Calculated properties

crystal, system, theory, remark, monolayer 2D elastic constant C11 [N/m], monolayer 2D elastic constant C12 [N/m]
antiparallel bilayer of Sb2Te3 sliding from AbCaB CbAcB to AbCaB AcBaC stacking, "stacking sequence read from the bottom up, capital letters denote anions", DFT (LDA), not checked against measurements, 64.8, 17.0